orthorhombic P2S3 in Pnma, #62 by PET-OMat-S+D3(BJ) (machine-learned potential) → volume per atom 19.7 Å^3/atom
cubic ZrNbAl4 in F-43m, #216 by DFT-PBEsol → volume per atom 16.4 Å^3/atom
orthorhombic B5N4As in Imm2, #44 by PET-OMat-S (machine-learned potential) → lowest zone-center optical phonon frequency (negative if imaginary) 225.6 1/cm
orthorhombic WZr3C4 in Amm2, #38 by TM → ΔEf -0.09 eV/atom